[HSE] monoclinic vanadium pentoxide (V2O5) (space group Cc, monoclinic), neutral missing O atom (site 3 of 5), 28-atom cell: computed gap between filled and empty levels = 1.760 eV, net spin moment of the cell = 2 μB, largest spin moment on one atom = 0.973 μB
[GGA-PBEsol] orthorhombic Al5Co2NiPt2 (space group Amm2, orthorhombic): energy of formation = -0.7 eV per atom
[r2SCAN+D3(BJ)-ATM] monoclinic HfS6VZr (space group Cm, monoclinic), nanosheet, 2 layers: electron affinity = 6.2 eV
[GGA-PBEsol] orthorhombic GeRhY (space group Pnma, orthorhombic), neutral Ge on the Rh site, 24-atom cell: density of states within about 0.4 eV of the Fermi level = 0.565 states/eV per atom